Calculated properties

The Nb_Hf–O_i center in monoclinic HfO2 (charge 0, spin 1/2, about C1 symmetry, nucleus: Hf with 7 O at 2.05 to 2.26 Å, 3.12 Å from the atom with the most spin) was studied in PBEsol on HSE06 geometries (remark: this charge is never the stable one), where its net spin on the atom (in its Voronoi cell) equals -0.004 electrons.
Within DD-PBE0 on HSE06 geometries, the P_Si–Vac_C center in zinc blende CSi (3C polytype, charge +2, spin 1/2, about C3v symmetry, nucleus: Si with 4 C at 1.88 to 1.89 Å, 4.43 Å from the atom with the most spin, mean of 3 alike) is found to have a net spin on the atom (in its Voronoi cell) of 0.002 electrons.
A vacancy of Ge next to interstitial H in diamond-cubic Ge (Fd-3m) (at the measured lattice, charge 0, spin 1/2, about Cs symmetry, nucleus: Ge with 4 Ge at 2.44 to 2.49 Å, 5.89 Å from the atom with the most spin, mean of 2 alike) was studied in hybrid DFT (HSE06) (remark: probably depends on the cell's size; sensitive to the k-mesh), where its net spin on the atom (in its Voronoi cell) equals 0.035 electrons, its net s spin on the atom (in its PAW sphere) equals 0.003 electrons and its net p spin on the atom (in its PAW sphere) equals 0.019 electrons.
Within PBEsol on HSE06 geometries, Fe_Si in zinc blende GeSi (an ordered alloy, charge -2, spin 2, about Td symmetry, nucleus: Fe with 4 Ge at 2.43 Å, part of the defect and with the most spin) (remark: a mean over unlike nuclei or directions) is found to have a net spin on the atom (in its Voronoi cell) of 3.232 electrons.
Within PBEsol on HSE06 geometries, Ga on Zr's site next to a vacancy of O in monoclinic ZrO2 (P21/c) (charge -2, spin 1/2, on the O site with 3 Zr at a mean 2.09 Å, about C1 symmetry, nucleus: Zr with 6 O at 2.11 to 2.26 Å, with the most spin) is found to have a net spin on the atom (in its Voronoi cell) of 0.329 electrons.
The Ca_Al–Zr_Al center in w-AlN (charge -1, spin 1/2, about Cs symmetry, nucleus: Zr with 5 N at 2.07 to 2.73 Å, part of the defect and with the most spin) was studied in hybrid DFT (HSE06), where its net spin on the atom (in its Voronoi cell) equals 0.538 electrons, its net s spin on the atom (in its PAW sphere) equals 0.039 electrons, its net p spin on the atom (in its PAW sphere) equals -0.003 electrons, its net d spin on the atom (in its PAW sphere) equals 0.371 electrons and its net f spin on the atom (in its PAW sphere) equals 0.001 electrons.
Within DD-PBE0 on HSE06 geometries, the W_Hf–Vac_O center in HfO4Zr (Pc) (polar orthorhombic phase, Hf and Zr in alternate (001) planes, charge -1, spin 1/2, on the O site with 1 Hf and 2 Zr at a mean 2.11 Å, about C1 symmetry, nucleus: Zr with 7 O at 2.03 to 2.32 Å, 3.44 Å from the atom with the most spin) (remark: this charge is never the stable one; the ground state is unsure) is found to have a net spin on the atom (in its Voronoi cell) of 0.008 electrons.
Within r2SCAN on HSE06 geometries, the C_N–Si_N center in β-N4Si3 (charge -1, spin 1/2, on the N site with 3 Si at a mean 1.73 Å and the N site with 3 Si at a mean 1.73 Å, about C1 symmetry, nucleus: Si with 3 N at 1.73 to 1.76 Å and 1 Si at 2.11 Å, with the most spin) (remark: this charge is never the stable one) is found to have a net spin on the atom (in its Voronoi cell) of 0.199 electrons.
Within PBEsol on HSE06 geometries, the Au_Si–Se_Si center in c-Si (charge +2, spin 1/2, about Cs symmetry, nucleus: Si with 3 Si at 2.32 to 2.35 Å and 1 Au at 2.41 Å, with the most spin) is found to have a net spin on the atom (in its Voronoi cell) of 0.169 electrons.
The S_O–Sn_Si center in α-quartz O2Si (charge +1, spin 1/2, about C1 symmetry, nucleus: Sn with 3 O at 1.88 to 1.91 Å and 1 S at 2.45 Å, part of the defect, 2.45 Å from the atom with the most spin) was studied in hybrid DFT (HSE06), where its net spin on the atom (in its Voronoi cell) equals -0.005 electrons, its net s spin on the atom (in its PAW sphere) equals -0.004 electrons, its net p spin on the atom (in its PAW sphere) equals -0.008 electrons and its net f spin on the atom (in its PAW sphere) equals 0.002 electrons.
Within PBEsol on HSE06 geometries, the Sn_Ga–F_i center in wurtzite GaN (charge +1, spin 1/2, about C1 symmetry, nucleus: Sn with 4 N at 2.05 to 2.07 Å and 1 F at 2.23 Å, part of the defect, 4.08 Å from the atom with the most spin) is found to have a net spin on the atom (in its Voronoi cell) of 0.001 electrons.
The S_P–Vac_Ga center in 3C-GaP (charge 0, spin 1, about C3v symmetry, nucleus: P with 4 Ga at 2.36 to 2.37 Å, 3.91 Å from the atom with the most spin, mean of 3 alike) was studied in DD-PBE0 on HSE06 geometries, where its net spin on the atom (in its Voronoi cell) equals 0.032 electrons.
Within PBEsol on HSE06 geometries, the B_In–H_i center in zinc blende InP (charge 0, spin 1/2, about C3v symmetry, nucleus: P with 4 In at 2.55 to 2.56 Å, 4.02 Å from the atom with the most spin, mean of 3 alike) (remark: this charge is never the stable one) is found to have a net spin on the atom (in its Voronoi cell) of 0.026 electrons.
N on O's site next to Zr on La's site in hexagonal La2O3 (P-3m1) (charge +3, spin 1/2, on the O site with 4 La at a mean 2.39 Å, about C1 symmetry, nucleus: La with 7 O at 2.31 to 2.94 Å and 1 N at 2.70 Å, 2.7 Å from the atom with the most spin) was studied in r2SCAN on HSE06 geometries, where its net spin on the atom (in its Voronoi cell) equals 0.022 electrons.
The Ga_As–N_As center in zinc blende AsGa (F-43m) (charge +1, spin 1/2, about C1 symmetry, nucleus: Ga with 3 Ga at 2.46 to 2.56 Å, part of the defect and with the most spin) was studied in PBEsol on HSE06 geometries, where its net spin on the atom (in its Voronoi cell) equals 0.198 electrons.
The C_Al–Ga_Al center in alpha-Al2O3 (charge +3, spin 1, about C1 symmetry, nucleus: Al with 6 O at 1.83 to 2.00 Å, 3.26 Å from the atom with the most spin) was studied in PBEsol on HSE06 geometries, where its net spin on the atom (in its Voronoi cell) equals -0.004 electrons.